DFT results

[LAK on r2SCAN+rVV10 geometries] 2H-MoSe₂ (P63/mmc) containing 2.0×10²¹ cm⁻³ substitutional Ta_Mo defects (12.5% of Mo sites), bulk layered crystal, periodic array of neutral dopants, at the undoped r2SCAN+rVV10 lattice, no spin-orbit coupling (remark: the same calculation in HSE06 missed its lab check; the sampled k-points may miss some valleys): hole optical effective mass = 1.03 m_0, unscreened Drude plasma energy = 1.65 eV
[DFT-r2SCAN] F-43m SiGe with [Tl_Si] = 1.5×10²¹ cm⁻³ (6.25% of Si sites), ordered alloy, periodic array of neutral dopants, at the undoped r2SCAN lattice, no spin-orbit coupling (remark: the same calculation in HSE06 missed its lab check; the mass is rough, as the band is strongly mixed): hole optical effective mass = 0.358 m_0, unscreened Drude plasma energy = 2.38 eV
[DFT-r2SCAN] SiGe (F-43m) with Al on 3.12% of the Si sites (7.3×10²⁰ cm⁻³), ordered alloy, periodic array of neutral dopants, at the undoped r2SCAN lattice, no spin-orbit coupling (remark: the same calculation in HSE06 missed its lab check): hole optical effective mass = 0.322 m_0, unscreened Drude plasma energy = 1.77 eV
[LAK on r2SCAN+rVV10 geometries] 2H-phase WSe₂ (P63/mmc) with 4.17% Ta-for-W substitution (dopant concentration 6.7×10²⁰ cm⁻³), bulk layered crystal, periodic array of neutral dopants, at the undoped r2SCAN+rVV10 lattice, no spin-orbit coupling (remark: the same calculation in HSE06 missed its lab check; the sampled k-points may miss some valleys): hole optical effective mass = 0.871 m_0, unscreened Drude plasma energy = 1.03 eV
[DFT-r2SCAN] In-substituted Si₃Ge (P-4m2, 4.17% of the Si sublattice, dopant concentration 1.5×10²¹ cm⁻³), ordered alloy, periodic array of neutral dopants, site beside 2 Si and 2 Ge, at the undoped r2SCAN lattice, site symmetry mm2, no spin-orbit coupling (remark: the same calculation in HSE06 missed its lab check; another form is close in energy, and other methods may prefer it; the mass is rough, as the band is strongly mixed): hole optical effective mass = 0.379 m_0, unscreened Drude plasma energy = 2.34 eV
[r2SCAN on r2SCAN+rVV10 geometries] 2H-WSe2 (P63/mmc) with Nb on 4.17% of the W sites (6.7×10²⁰ cm⁻³), bulk layered crystal, periodic array of neutral dopants, at the undoped r2SCAN+rVV10 lattice, no spin-orbit coupling (remark: the same calculation in HSE06 missed its lab check; the sampled k-points may miss some valleys): hole optical effective mass = 0.892 m_0, unscreened Drude plasma energy = 1.02 eV
[LAK on r2SCAN geometries] Si (Fd-3m) with In on 0.463% of the Si sites (2.3×10²⁰ cm⁻³), periodic array of neutral dopants, at the undoped r2SCAN lattice, no spin-orbit coupling (remark: the same calculation in HSE06 missed its lab check; the mass is rough, as the band is strongly mixed): hole optical effective mass = 0.406 m_0, unscreened Drude plasma energy = 0.883 eV
[DFT-r2SCAN] Si3Ge (P-4m2) with In on 6.25% of the Ge sites (7.5×10²⁰ cm⁻³), ordered alloy, periodic array of neutral dopants, at the undoped r2SCAN lattice, no spin-orbit coupling (remark: the same calculation in HSE06 missed its lab check): hole optical effective mass = 0.353 m_0, unscreened Drude plasma energy = 1.72 eV